{"formula": "KHS", "sg": "Pmc21", "xc": "DD-r2SCANH", "median optical excitation energy [eV]": 11.68}
{"formula": "Ag2RaSiS4", "sg": "No. 23", "xc": "PBEsol", "median optical excitation energy [eV]": 5.564}
{"formula": "BiLaO2Br2", "sg": "No. 99", "xc": "HSE06+D3", "median optical excitation energy [eV]": 7.758}
{"formula": "Zn4STe2Se", "sg": "No. 6", "xc": "GW (G0W0 from PBE)", "median optical excitation energy [eV]": 5.869}
{"formula": "Ag2CdSnTe2SSe", "sg": "P1", "xc": "r2SCAN", "median optical excitation energy [eV]": 3.592, "mixing energy relative to Ag2CdSnS3Se and Ag2CdSnTe3Se in the Cm structure [meV/atom]": 6.372}
{"formula": "BaYAgTe3", "sg": "Cmcm", "xc": "r2SCAN", "median optical excitation energy [eV]": 4.353}
{"formula": "barium aluminate", "sg": "No. 11", "xc": "PBEsol", "median optical excitation energy [eV]": 10.80}
{"formula": "Ca4H7F", "sg": "P-43m", "xc": "r2SCAN0", "median optical excitation energy [eV]": 9.036}
{"formula": "Mg2TeSe", "sg": "No. 123", "xc": "r2SCAN+rVV10", "median optical excitation energy [eV]": 5.511, "mixing energy relative to MgSe and MgTe in the Fm-3m structure [meV/atom]": 59.08}
{"formula": "Ga3AlSe2S2Te2", "sg": "No. 1", "xc": "HSE12", "median optical excitation energy [eV]": 6.467}
{"formula": "Ag3PSe4", "sg": "No. 121", "xc": "M06-SX", "median optical excitation energy [eV]": 4.989}
{"formula": "Lu2NbVO8", "sg": "I-4m2", "xc": "DD-RSH-CAM", "median optical excitation energy [eV]": 11.42}